Calculations on ThTi2N4 [No. 11] with DFT (r2SCAN) yield a cell volume per atom of 13.1 Å3/atom. Calculations on Rb2HgMnCl6 [No. 225] with DFT (r2SCAN) yield a maximum local magnetic moment of 4.34 Bohr magnetons, a net magnetization of 0.00 T and a FM stabilisation energy against the most favourable competing order of -39 meV per magnetic atom.